Simulation summary

When the gas-phase insertion Si(CH3)3(N(CH3)2) + SiH2 → CH3N(CH3)Si(CH3)2SiH2CH3 is calculated with transition-state theory with Eckart tunneling on ωB97M-V//ωB97X-D3(BJ) (remark: this method missed its lab check on rates; may be far slower at low pressure), the log₁₀ reaction probability per collision (100 °C, high-pressure limit) is -10.4, the log₁₀ reaction probability per collision (200 °C, high-pressure limit) is -9.5, the log₁₀ reaction probability per collision (300 °C, high-pressure limit) is -8.9 and the log₁₀ reaction probability per collision (400 °C, high-pressure limit) is -8.4.

We ran transition-state theory with Eckart tunneling on ωB97M-V//ωB97X-D3(BJ) on the gas-phase protolysis WH2Cp2 + N2H4 → WH2(NH2NH)Cp + CpH (remark: this method missed its lab check on rates) and found that its log₁₀ reaction probability per collision (100 °C, high-pressure limit) is -26.9, its log₁₀ reaction probability per collision (200 °C, high-pressure limit) is -22.4, its log₁₀ reaction probability per collision (300 °C, high-pressure limit) is -19.4 and its log₁₀ reaction probability per collision (400 °C, high-pressure limit) is -17.2.

When the reaction SiH3(NiPr2) → SiH2(NiPr2)* + H* (SiH3(NiPr2) = (diisopropylamino)silane) at a full inhibitor layer of aniline (bound by aniline → C6H6N* + ½ H2; 1.9 per nm²), less one molecule per cell, on clean Ru(0001) (A = 1.57 nm², P = 10 Pa) is calculated with transition-state theory on r2SCAN+rVV10 (remark: not checked against measurements; an upper limit; with estimated vibrations), the log10 of the reaction probability per surface collision at 250 °C is 0.0.

When the reaction Ru(tmm)(CO)3 → Ru(tmm)(CO)2* + CO (Ru(tmm)(CO)3 = tricarbonyl(trimethylenemethane)ruthenium) at a full inhibitor layer of acetic acid (bound by AcOH + OH* → C2H3O2* + H2O; 4.1 per nm²) on amorphous MoO3 surface bearing 4.1 OH groups per square nanometer, a model of the native oxide on Mo metal (A = 1.46 nm², P = 10 Pa) is calculated with transition-state theory on r2SCAN+rVV10 (remark: not checked against measurements; from a constrained structure, not a true saddle; one patch of a glass that a learned potential made; the reference layer relaxed to a lower form; with estimated vibrations), the log10 of the reaction probability per surface collision at 250 °C is -16.3.

When the gas-phase abstraction Ir(acac)(cod) + H → Ir(CH3C(O)CHC(CH2)O)(cod) + H2 (acac: acetylacetonate, cod: 1,5-cyclooctadiene) is calculated with transition-state theory with Eckart tunneling on ωB97M-V//ωB97X-D3(BJ) (remark: not checked against measurements), the log₁₀ reaction probability per collision (100 °C, high-pressure limit) is -6.1, the log₁₀ reaction probability per collision (200 °C, high-pressure limit) is -5.4, the log₁₀ reaction probability per collision (300 °C, high-pressure limit) is -4.8 and the log₁₀ reaction probability per collision (400 °C, high-pressure limit) is -4.4.

We ran transition-state theory with Eckart tunneling on ωB97M-V//ωB97X-D3(BJ) on the gas-phase ligand exchange Ru(C2H5)Cp(CO)2 + AlH3 → RuHCp(CO)2 + AlH2(C2H5) (remark: not checked against measurements) and found that its log₁₀ reaction probability per collision (100 °C, high-pressure limit) is -18.6, its log₁₀ reaction probability per collision (200 °C, high-pressure limit) is -15.7, its log₁₀ reaction probability per collision (300 °C, high-pressure limit) is -13.8 and its log₁₀ reaction probability per collision (400 °C, high-pressure limit) is -12.4.

We ran transition-state theory on optB88-vdW//r2SCAN+rVV10 on the reaction [C5H7O2]* + Hf(NMe2)4 → NMe2* + [C5H7O2]Hf(NMe2)3* (Hf(NMe2)4 = tetrakis(dimethylamido)hafnium) at a full inhibitor layer of acetylacetone (enol) (bound by Hacac → C5H7O2* + ½ H2; 3.4 per nm²) on clean (100) surface of TiN (A = 1.78 nm², P = 10 Pa) (remark: not checked against measurements; from a constrained structure, not a true saddle; with estimated vibrations) and found that its log10 of the reaction probability per surface collision at 250 °C is -39.2.

We ran transition-state theory with Eckart tunneling on ωB97M-V//ωB97X-D3(BJ) on the gas-phase reaction CH3CH2SH + cyclo[NHSiH2NHSiH2] → CH3CH2SSiH2NHSiH2NH2 (second reactant: a molecular model of a silazane ring of two Si; surface modeled: silicon nitride) (remark: not checked against measurements; a structure keeps a stray imaginary mode) and found that its log₁₀ reaction probability per collision (100 °C, high-pressure limit) is -18.7, its log₁₀ reaction probability per collision (200 °C, high-pressure limit) is -16.2, its log₁₀ reaction probability per collision (300 °C, high-pressure limit) is -14.5 and its log₁₀ reaction probability per collision (400 °C, high-pressure limit) is -13.2.